V<sub>2</sub>Nb<sub>2</sub>CaO<sub>11</sub> (R-3m) by DFT (r2SCAN) → maximum site-projected spin moment 0.000 Bohr magnetons
Zn<sub>15</sub>Cd<sub>8</sub>Gd<sub>6</sub> (Fm-3m) by PBE+U → maximum site-projected spin moment 6.970 Bohr magnetons
lithium hexafluoromanganate(IV) (Cmmm) by PBE+U → maximum site-projected spin moment 2.897 Bohr magnetons
BaSrMnWO6 (F-43m), at 12 GPa by DFT (r2SCAN) (remark: doubtful: the k-mesh, or the interpolation on it, may be too coarse) → maximum site-projected spin moment 3.784 Bohr magnetons
PtMn<sub>3</sub>F<sub>8</sub> (P-42m) by DFT (PBEsol) → maximum site-projected spin moment 4.396 Bohr magnetons
Cr<sub>2</sub>Se<sub>3</sub>O<sub>9</sub> (P6<sub>3</sub>/m) by DFT (r2SCAN) → maximum site-projected spin moment 2.850 Bohr magnetons
RuSc<sub>2</sub>LaO<sub>6</sub> (R3), +6.75% shear strain between [0001] and [1-100] by DFT (r2SCAN) → maximum site-projected spin moment 0.619 Bohr magnetons
InAg<sub>3</sub>Eu<sub>4</sub>As<sub>4</sub> (P-6m2), at 1.5 GPa by RPBE → maximum site-projected spin moment 7.138 Bohr magnetons
MnCdSeTe (R3m), spins ferromagnetic by WC → maximum site-projected spin moment 4.122 Bohr magnetons
NdNaO<sub>2</sub> (I4<sub>1</sub>/amd) by PBEsol+U (remark: not the ground state; doubtful: the cell isn't fully relaxed) → maximum site-projected spin moment 2.911 Bohr magnetons
NiCrSe<sub>2</sub> (P-3m1) by HSEsol → maximum site-projected spin moment 3.222 Bohr magnetons
H<sub>2</sub>PbRu<sub>2</sub>As<sub>2</sub>O<sub>10</sub> (C2/m) by DFT (PBE) (remark: not the ground state) → maximum site-projected spin moment 0.794 Bohr magnetons